First-principles data

Task: estimate the r2SCAN result for Hf₀.₅Zr₀.₅O₂ (polar orthorhombic Pca2₁) doped with Ba on 3.12% of the cation sublattice and charge-balanced by vacancies on 1.56% of O sites (+1% biaxially strained (111) film, disorder represented by a single Zr₁₆Hf₁₅BaO₆₃ SQS, concerted polarization flip, polar and spacer layers exchanging roles) (remark: not checked against measurements; the band's highest image may be no saddle; another path to the same state is lower).
Answer: energy barrier for polarization reversal 60.9 meV per formula unit

Q: What does PBEsol give for Li-Si co-doped wurtzite GaN with 2.08% Li and 4.17% Si on the cation sites (zero stress, single Ga₄₅Si₂LiN₄₈ SQS, homogeneous polarization switching via the nonpolar h-BN-like phase) (remark: not checked against measurements)?
A: The energy barrier for polarization reversal is 446.2 meV per formula unit, the energy of the polarization-reversed state with respect to the starting state, for a fixed dopant arrangement is -0.2 meV per formula unit and the ferroelectric polarization P_s along c, half of the total reversal 2P_s is 134.5 μC/cm2.

Q: What does LDA give for cation-codoped polar orthorhombic HfO₂ containing Al (6.25% of cation sites) and Nb (6.25% of cation sites) ((001) film, -2% biaxial strain, Hf₂₈Al₂Nb₂O₆₄ SQS cell, homogeneous polarization switching via Pbcm with O crossing the cation planes) (remark: not checked against measurements)?
A: The energy barrier for polarization reversal is 135.2 meV per formula unit, the energy of the polarization-reversed state with respect to the starting state, for a fixed dopant arrangement is 1.4 meV per formula unit and the ferroelectric polarization P_s along c, half of the total reversal 2P_s is 70.9 μC/cm2.

Q: What does LDA give for wurtzite-type BeO with magnesium substituted on 8.33% of the cation sites (0 GPa, one Be₄₄Mg₄O₄₈ quasirandom supercell, lowest of the unconstrained ferroelectric switching paths found, 48 formula units) (remark: not checked against measurements)?
A: The energy barrier for polarization reversal is 50.0 meV per formula unit.